Computed values

Crystal, Space group, Functional, net magnetization [μB/atom]
BaLaGaO4, Cmc21, HSE06, 0.00
SnO, Pca21, r2SCAN+rVV10, 0.00
rhombohedral Mg2GaSbO6, "R3, rhombohedral", HSE06, 0.00
orthorhombic Sr3GaP3, "Cmce, orthorhombic", r2SCAN+rVV10, 0.00